First-principles data

Zn2AsBr (space group R3m) / DFT (LDA) / energy of formation: -0.32 eV/atom
FeO₄P-II, spins ferromagnetic / DFT (LDA) / energy of formation: -2.05 eV/atom; vs experiment: FeO4P (phase not stated): formation enthalpy -299.6 kcal/mol (298 K)